- calcium bismuth zirconium oxide CaBi2ZrO6 (space group No. 146), P = 3 GPa: r2SCAN meta-GGA ΔV/V -3.746 %
- Ge3Si5Sn2 (space group No. 160), P = 4 GPa: r2SCAN meta-GGA ΔV/V -4.869 %
- zinc tin phosphide ZnSnP2 (space group No. 115), P = 4 GPa: r2SCAN meta-GGA ΔV/V -4.726 %
- rhombohedral Ba2BiO6Ta, P = 15 GPa: r2SCAN meta-GGA ΔV/V -8.693 %
- chalcopyrite BeN2Si, P = 10 GPa: r2SCAN meta-GGA ΔV/V -3.858 %
- LaScNi2Sn2 intermetallic (space group No. 164), P = 3 GPa: r2SCAN meta-GGA ΔV/V -3.069 %
- indium aluminum nitride InAlN2 (space group No. 166), P = 10 GPa: r2SCAN meta-GGA ΔV/V -3.996 %
- AlB2-type CaSi2, P = 5 GPa: r2SCAN meta-GGA ΔV/V -6.586 %
- barium zinc oxide BaZnO2 (space group No. 166), P = 2 GPa: DFT (PBEsol) ΔV/V -3.578 %
- Sc3GaN4 (space group I4/mmm), at 5 GPa: r2SCAN meta-GGA ΔV/V -2.245 %
- CuAu-ordered AlGaN2, P = 8 GPa: DFT (PBEsol) ΔV/V -3.717 %
- RuCoPbO6 (space group P312), at 8 GPa: r2SCAN meta-GGA ΔV/V -10.58 %
- CaIrSn intermetallic (space group No. 129), P = 1.5 GPa: r2SCAN meta-GGA ΔV/V -1.978 %
- HfSeTe (space group No. 156), P = 6 GPa: r2SCAN+D3(BJ) ΔV/V -12.86 %
- zirconium chloride ZrCl4 (space group No. 121), P = 8 GPa: HSE06+D3 ΔV/V -34.40 %
- indium aluminum phosphide InAl4P5 (space group No. 160), P = 3 GPa: HSE06 hybrid DFT ΔV/V -3.221 %